First-principles data

formula	case	theory	minimum Al-Re distance between adsorbate Al and surface Re [Å]
AlCl3 on unpassivated, bare Re(0001)	non-dissociative adsorption, θ = 0.95 nm⁻²	rev-vdW-DF2	2.68